Task: estimate the optB88-vdW//rev-vdW-DF2 result for the reaction Ru(PhEt)(chd)(g) + 16 N2O(g) → Ru(s) + C6H6(g) + 8 CO2(g) + 6 H2(g) + 16 N2(g) (PhEt: ethylbenzene, chd: 1,3-cyclohexadiene) (remark: this method missed its lab check, putting depositions too far uphill).
Answer: reaction energy (electronic) -37.51 eV, free energy change of the reaction at 200 °C, 1 bar of each gas -48.71 eV, free energy change of the reaction at 300 °C, 1 bar of each gas -50.66 eV and free energy change of the reaction at 400 °C, 1 bar of each gas -52.66 eV

Task: estimate the rev-vdW-DF2 result for the reaction 1/3 [MoF5]3(g) + 5 HCOOH(g) → Mo(s) + 5 CO2(g) + 5/2 H2(g) + 5 HF(g) (remark: this method missed its lab check, putting depositions too far uphill).
Answer: reaction energy (electronic) 1.44 eV, free energy change of the reaction at 200 °C, 1 bar of each gas -3.43 eV, free energy change of the reaction at 300 °C, 1 bar of each gas -4.30 eV and free energy change of the reaction at 400 °C, 1 bar of each gas -5.19 eV

Task: estimate the optB88-vdW//rev-vdW-DF2 result for the reaction Rh(EtCp)(cod)(g) + 9/4 CH3CH2OH(g) → Rh(s) + 9/4 CH2CO(g) + 15/2 C2H4(g) (cod: 1,5-cyclooctadiene) (remark: this method missed its lab check, putting depositions too far uphill).
Answer: reaction energy (electronic) 7.18 eV, free energy change of the reaction at 200 °C, 1 bar of each gas 0.94 eV, free energy change of the reaction at 300 °C, 1 bar of each gas -0.20 eV and free energy change of the reaction at 400 °C, 1 bar of each gas -1.33 eV

Task: estimate the RPBE//rev-vdW-DF2 result for the reaction Ir(EtCp)(cod)(g) + 9/2 CH3CH2OH(g) → Ir(s) + 9/2 CH3CHO(g) + 15/2 C2H4(g) (cod: 1,5-cyclooctadiene) (remark: this method missed its lab check, putting depositions too far uphill).
Answer: reaction energy (electronic) 3.99 eV, free energy change of the reaction at 200 °C, 1 bar of each gas -2.45 eV, free energy change of the reaction at 300 °C, 1 bar of each gas -3.61 eV and free energy change of the reaction at 400 °C, 1 bar of each gas -4.77 eV